| compound | space group | case | functional | remark | result |
|---|---|---|---|---|---|
| layered hexagonal AlN alloyed with Ca and Si (4.17% and 4.17% of the cation sublattice, respectively), flat layers imposed | - | zero pressure, one Al44Ca2Si2N48 SQS | r2SCAN+rVV10 | - | cell volume per cation 19.78 Å^3; c/a 1.258 |
| reaction CH3CO* + O* → CH2CO* + OH* on the Ru(0001) surface | - | - | harmonic transition-state theory on optB88-vdW//rev-vdW-DF2 | the same calculation in rev-vdW-DF2 missed its lab check on barriers; the barrier may be too low, as DFT didn't follow the whole path | log10 of the forward rate coefficient in s⁻¹ per surface site at 200 °C, for unit coverages of the reactants -2.2; log10 of the forward rate coefficient in s⁻¹ per surface site at 300 °C, for unit coverages of the reactants 0.2; log10 of the forward rate coefficient in s⁻¹ per surface site at 400 °C, for unit coverages of the reactants 2.0; 300 °C reverse rate constant per site at unit coverages, log10(k/s⁻¹) 5.9 |
| amorphous In-Ga-Zn oxide (In:Ga:Zn = 3:1:2) | - | O atom (bonded to 3 In and 1 Zn; to 2 In and 2 Zn without the defect; 3.19 Å from the defect) at interstitial H (charge -1; as a hydroxyl; nearest metals Zn at 2.4 Å, Zn at 2.4 Å, In at 2.6 Å, In at 2.7 Å and In at 2.9 Å) | HSE06 on r2SCAN geometries | such values missed their lab check; a learned potential made the glass; the structure isn't a minimum in HSE06; it may ionize in a larger cell; metals trap two of the electrons, and in HSE06 such forms are almost never as stable as charge +1; includes a lasting rearrangement of the glass | NQCC C_Q for ¹⁷O 2.41 MHz |
| clean m-ZrO2(-111) | - | surface Zr atom (bonded to 6 O, and to N of the adsorbate; 1.0 Å below the adsorbate-free surface's top heavy atom) beside intact adsorbed SiMe2(NMe2)2, coverage 0.75 × 10¹⁴ cm⁻² | r2SCAN+rVV10 | - | smallest bonded Zr–O distance 2.06 Å; largest bond length d(Zr–O) 2.29 Å; interatomic distance of the Zr-N bond (substrate to adsorbate) 2.55 Å |
| 2H-WSe2 | - | Bi_W, under the most favourable growth conditions for the dopant, Δμ_Bi = -1.09 eV and Δμ_W = -1.83 eV relative to the elemental phases | r2SCAN+rVV10 with HSE06 band edges | not checked against measurements | formation energy at the VBM for charge state +1 4.19 eV; formation energy at the VBM for charge state -2 6.01 eV; formation energy at the VBM for charge state -3 7.62 eV |
| substitutional In on the Ta site in amorphous Ru50Ta50 | - | averaged over sites | RPBE on r2SCAN geometries | not checked against measurements; a learned potential made the glass; only 2 sites gave a value | formation energy of the substitutional atom, bulk In and Ta references 0.90 eV |
| a-TiO2 with a surface OH coverage of 4.1 per nm² | - | reaction O-H* + Ru(cymene)(chd) → O-Ru(cymene)(chd·H)* (Ru(cymene)(chd) = (1,3-cyclohexadiene)(p-cymene)ruthenium), supercell area of 1.46 nm² | HSE06-D3(BJ)//r2SCAN+rVV10 | not checked against measurements; one patch of a glass that a learned potential made | ΔE_rxn (separated reactants → adsorbed products) -1.92 eV |
| HfNi3 | P63/mmc | r2SCAN structure | r2SCAN + Boltzmann transport with a constant mean free path | not checked against measurements | transverse orbital magnetoresistance Δρ/ρ at Bλ = 100 T nm (averaged over three axes) 1.4 %; transverse orbital magnetoresistance Δρ/ρ at Bλ = 1000 T nm (averaged over three axes) 54 %; longitudinal orbital magnetoresistance Δρ/ρ at Bℓ = 100 T nm, averaged over three axes 0.38 %; longitudinal orbital magnetoresistance Δρ/ρ at Bℓ = 1000 T nm, averaged over three axes 8.4 % |